Computed values

## RbCuTe [P63/mmc]
r²SCAN+rVV10 results
ΔHf: -0.7 eV per atom

## V2Mo2O11 [Pmmn]
r²SCAN+rVV10 results
ΔHf: -2.2 eV per atom

## Ca₃O₄Zn [P6₃mc]
r²SCAN results
ΔHf: -2.7 eV per atom

## O₈SnTi₃ [Immm]
HSE results
ΔHf: -2.8 eV per atom

## FLa₆NNd₂O₁₀ [P2/m], non-spin-polarized
r²SCAN results
ΔHf: -3.5 eV per atom

## LiMg₃N₄SrY [P2₁/m]
r²SCAN results
ΔHf: -1.0 eV per atom

## Au₃Ti₄W₈ [I4mm]
r²SCAN results
ΔHf: -0.2 eV per atom

## NbGa2Al [I-4m2]
r²SCAN results
ΔHf: -0.4 eV per atom

## La2Bi9SnO2Se7 [Cm]
r²SCAN+rVV10 results
ΔHf: -0.9 eV per atom

## Cd₁₀F₄O₄P₂S₉ [P1]
r²SCAN+rVV10 results
ΔHf: -1.4 eV per atom

## Al₃VZr₂ [R3̄m]
GGA-PBEsol results
ΔHf: -0.4 eV per atom

## K₂NbTaTe₄ [P6̄m2]
r²SCAN+rVV10 results
ΔHf: -0.7 eV per atom